Calculated properties

AK13 predicts that strontium metaantimonate (space group C2/m) has an electron effective mass of 0.64 m_e.